First-principles data

[GGA-PBEsol] Zr3Cu3AuPb2 in P-62m, #189 (remark: doubtful: the cell and its end members may not have kept one structure): ΔE_mix vs. P-62m Zr3Cu4Pb2 and P-62m Zr3Au4Pb2 = -36.63 meV atom⁻¹
[GGA-PBEsol] Zr3Cu2Au2Pb2 in Amm2, #38 (remark: doubtful: the cell and its end members may not have kept one structure): ΔE_mix vs. P-62m Zr3Cu4Pb2 and P-62m Zr3Au4Pb2 = -8.238 meV atom⁻¹